First-principles data

| compound | system | functional | remark | result |
|---|---|---|---|---|
| amorphous SiO2 with 4.1 OH/nm² | band of the twist of CH2 bonded to two C (one mode per cell) at the reacting site after the step O-H* + O-Si(nPr)Cl2* → (O)2Si(nPr)Cl* + HCl (earlier: Si(nPr)Cl3 binds at O-H and loses Cl as HCl), simulation cell of 1.5 nm² | r2SCAN+rVV10 | not checked against measurements; one small patch, and a learned potential made the glass; the product may have lower forms | IR band intensity per simulation cell (electric field along the surface normal) 0.0 km/mol |
| amorphous InGaZnO4 with 6.9 OH/nm² | band of the O-H stretch of OH bonded to Al and In (one mode per cell) at the reacting site before the step O-H* + O-AlMe2* → (O)2AlMe* + CH4 (earlier: AlMe3 monomer binds at O-H and loses Me as CH4), simulation cell of 1.2 nm² | PBEsol | not checked against measurements; one small patch, and a learned potential made the glass; rough, from few k-points | in-plane infrared intensity I_x + I_y per cell 21 km/mol |
| H-terminated Si(110) (apart from the reaction site) | band of the Ge-H stretch of GeH bonded to Ge and two Si (one mode per cell) at the reacting site before the step Br* + H* → HBr(g) (at two bonded surface atoms (Ge-Br and Ge-H)), simulation cell of 1.3 nm² | r2SCAN+rVV10 | not checked against measurements | IR band intensity per simulation cell (electric field along the surface normal) 11 km/mol |
| NH2/NH-terminated β-Si3N4(0001) (6.0 NH2 nm⁻², 6.0 NH nm⁻²) | band of the symmetric N-H stretch of weakly hydrogen-bonded NH2 bonded to Si (4 modes per cell) at the reacting site before the step Ru(chd)(CO)3 → Ru(chd)(CO)2* + CO (chd = 1,3-cyclohexadiene), simulation cell of 1.5 nm² | PBEsol | not checked against measurements; rough, from few k-points | in-plane infrared intensity I_x + I_y per cell 970 km/mol |